Computed values

| Formula | Symmetry | Functional | Elastic shear modulus [GPa] | Young's modulus (Y) [GPa] |
|---|---|---|---|---|
| cubic CsSrCl3 | - | r²SCAN | 12 | 30 |
| tetragonal rubidium niobium chloride (Rb2NbCl6) | I4/mmm, tetragonal | r²SCAN | 7 | 17 |